Calculated properties

- Zr₂HfSiO₈ (Cmm2): MACE-MPA-0 (machine-learned potential) (remark: without LO-TO splitting) ω_max(Γ) 776 cm^-1
- Ru4Sn3Si (R3): PET-OMat-S (machine-learned potential) (remark: without LO-TO splitting) ω_max(Γ) 346 cm^-1
- La2FeAlO6 (P4/mmm): PET-OMat-S (machine-learned potential) (remark: without LO-TO splitting) ω_max(Γ) 679 cm^-1
- chromium nickel boride CrNiB₈ (C2/m): PET-OMat-S (machine-learned potential) (remark: without LO-TO splitting) ω_max(Γ) 895 cm^-1
- rorisite (CaFCl) (P4/nmm), +1.2% biaxial strain parallel to (100): PBE (remark: without LO-TO splitting) ω_max(Γ) 325 cm^-1
- barium hafnium titanium oxide Ba₃HfTi₂O₉ (P4/mmm): MACE-MPA-0 (machine-learned potential) (remark: without LO-TO splitting) ω_max(Γ) 724 cm^-1
- ZrSi5C3Ge3 (P3m1): PET-OMAD-S (machine-learned potential) (remark: without LO-TO splitting) ω_max(Γ) 756 cm^-1
- Na4AuTl3 (P-4m2): PBEsol (remark: doubtful: it relaxed to a cell whose proportions differ from the given one's by over 8%; without LO-TO splitting) ω_max(Γ) 203 cm^-1
- NiTi₂ intermetallic (Fm3̄m): RPBE (remark: without LO-TO splitting) ω_max(Γ) 246 cm^-1
- yttrium titanium oxide Y₃TiO₆ (P6̄2m): MACE-MPA-0 (machine-learned potential) (remark: without LO-TO splitting) ω_max(Γ) 613 cm^-1
- scandium indium gallium nitride Sc₂InGaN₄ (Pmmm): r²SCAN (remark: without LO-TO splitting) ω_max(Γ) 636 cm^-1
- GeSi₂ (C2/m), -1.5% biaxial strain parallel to (001): Tersoff (force field) (remark: without LO-TO splitting) ω_max(Γ) 547 cm^-1
- fluorite-type cobalt disilicide (Fm3̄m), -1% biaxial strain parallel to (111): GFN1-xTB (tight binding) (remark: without LO-TO splitting) ω_max(Γ) 346 cm^-1
- inverse perovskite La₃InN, -1% biaxial strain parallel to (001): PBEsol (remark: without LO-TO splitting) ω_max(Γ) 331 cm^-1
- Pb₅C₄Ge (R3m): MACE-MPA-0 (machine-learned potential) (remark: without LO-TO splitting) ω_max(Γ) 432 cm^-1
- fluorite-type SrCl2 (Fm-3m): PBEsol (remark: without LO-TO splitting) ω_max(Γ) 180 cm^-1
- aluminum indium phosphide Al₃InP₄ (Amm2), +0.75% uniaxial deformation along [100]: PBE (remark: without LO-TO splitting) ω_max(Γ) 421 cm^-1
- BAl₃P₂As₂ (Pmm2): SevenNet-l3i5 (machine-learned potential) (remark: without LO-TO splitting) ω_max(Γ) 618 cm^-1
- α-alane (aluminum hydride): r²SCAN (remark: without LO-TO splitting) ω_max(Γ) 2060 cm^-1
- CaSrHfTiO₆ (F4̄3m): PBE (remark: without LO-TO splitting) ω_max(Γ) 847 cm^-1
- InGaZnO4 (R3m), +2.4% biaxial strain in the (0001) plane, other dimensions held: SevenNet-l3i5 (machine-learned potential) (remark: without LO-TO splitting) ω_max(Γ) 568 cm^-1
- Sr4GeBr4 (P-43m): PBE+D3(BJ) (remark: without LO-TO splitting) ω_max(Γ) 155 cm^-1
- 1T-hafnium diselenide (P3̄m1): optB86b-vdW (remark: without LO-TO splitting) ω_max(Γ) 216 cm^-1
- vacancy-ordered double perovskite Cs2SnBr6 (Fm-3m): r²SCAN (remark: without LO-TO splitting) ω_max(Γ) 207 cm^-1 [observed: highest zone-centre phonon 222 cm⁻¹ (298 K, nu3 (t1u) mode)]